First-principles data

formula, system, method, remark, result
TiN(100) with one N at 2.1 Å depth replaced by Sc, Sc relaxes off the site, BEEF-vdW on rescaled rev-vdW-DF2 geometries, "the same calculation in rev-vdW-DF2 missed its lab check on pure metals; run without spin, though it may be magnetic; metastable, as a structure with a displaced host atom lies over 1 eV lower", "defect formation energy of substitutional Sc at N site, referenced to elemental solid Sc and gaseous NH3 minus 3/2 H2 9.92 eV; segregation energy ΔE_seg referenced to a like site 4.3 Å beneath the surface (negative values favour this site) 0.38 eV"
Si/Ti-terminated (131) surface of C54-structured TiSi2 containing one Ta-on-Si point defect at a depth of 2.8 Å, axes a < b < c, r2SCAN+rVV10 on rescaled rev-vdW-DF2 geometries, the same calculation in rev-vdW-DF2 missed its lab check on pure metals, "E_sub (Ta replacing Si, solid Ta and Si as references) 1.19 eV; segregation energy ΔE_seg referenced to a like site 4.6 Å beneath the surface (negative values favour this site) -0.38 eV"